Computed values

SrLa3Rh8 (space group R3m)
functional: DFT-PBEsol
density of states within about 0.4 eV of the Fermi energy: 0.831 states/eV per atom

MnCo2Al, (110) slab, approx. thickness 10 Å, Zn instead of the outermost Al
functional: DFT-PBEsol
density of states within about 0.2 eV of the Fermi energy: 1.029 states/eV per atom
spin polarisation near the Fermi level: 36.80 %
maximum site-projected spin moment: 2.968 μB

Co2PtNi3 (space group Amm2)
functional: DFT (r2SCAN)
bulk modulus B: 225 GPa

Li2Ga22Ge3 (space group P1), mid pair
functional: DFT (LDA)
remark: doubtful
density of states within about 0.4 eV of the Fermi energy: 0.325 states/eV per atom

thulium, (001) slab, approx. thickness 8 Å, Zr instead of the outermost Tm
functional: DFT-PBEsol
workfunction: 3.38 eV

(11-20) Ir3RhCo4 surface (space group R3m), 4.0 Å slab
functional: DFT (r2SCAN)
remark: doubtful
density of states within about 0.2 eV of the Fermi energy: 0.959 states/eV per atom
spin polarisation near the Fermi level: -27.64 %
maximum site-projected spin moment: 2.134 μB

(11-20) Sr2PtAl surface (space group R3m), 8.7 Å slab
functional: DFT (r2SCAN)
⟨dNN⟩: 2.760 Å
slab thickness d between the centres of the outermost atoms: 6.855 Å
shortest interatomic distance d_min: 2.409 Å

CsBr, (10-10) film, about 13 Å thick, with K for the outermost Cs
functional: HSEsol
ionisation energy: 6.20 eV

Rb2LaBiS4 (space group P2/m), neutral missing S atom (next to 1 Bi and 2 La), 32-atom supercell, elemental reference states
functional: SOGGA
remark: doubtful: it includes the strain energy of another functional's geometry
energy of formation: 3.35 eV

Ta7WC4 (space group Pm), neutral missing Ta atom (site 3 of 7), 24 atoms per supercell
functional: DFT (r2SCAN)
mean radial displacement of the defect's first coordination shell (positive outward): 0.065 Å
maximum host-atom displacement: 0.108 Å

ZrIrGa5 (space group P4/mmm), Li incorporated on the Ga sublattice (12-fold site), substituted fraction x = 1/20
functional: DFT (r2SCAN)
remark: doubtful
substitutional energy: -0.43 eV

BaScCuSe3 (space group Cmcm)
functional: EV93
theoretical maximum gap around the Fermi energy: 0.845 eV
theoretical E_LUMO − E_HOMO: 0.845 eV

(001) TiTaMo2 surface (space group Cmcm), 6.7 Å slab
functional: DFT (r2SCAN)
density of states within about 0.2 eV of the Fermi energy: 0.977 states/eV per atom

pyrochlore-type indium disilicate, Fe incorporated on the In sublattice, substituted fraction x = 1/8
functional: DFT-PBEsol
theoretical maximum gap around the Fermi energy: 0.814 eV
theoretical E_LUMO − E_HOMO: 0.814 eV

corundum-type Ti2O3 (space group R-3c), In substituting for Ti, 1 in 16
functional: DFT (LDA)
density of states within about 0.4 eV of the Fermi energy: 0.553 states/eV per atom

LiAgGa2S4 (space group I-4)
functional: vdW-DF-C09
theoretical maximum gap around the Fermi energy: 2.070 eV
theoretical E_LUMO − E_HOMO: 2.070 eV